Simulation summary

AlB2-type MnB2 (P6/mmm, no. 191), (10-11) surface plane, outermost layer B, subsurface Mn by DFT (r2SCAN) → Δz of surface B (positive away from the slab center) -0.08 Å
RbNdW2O8 (C2/c), (001) surface, ending in O over O and O, from the bulk band edges by DFT (r2SCAN) (remark: 4f levels left out) → electron affinity 3.23 eV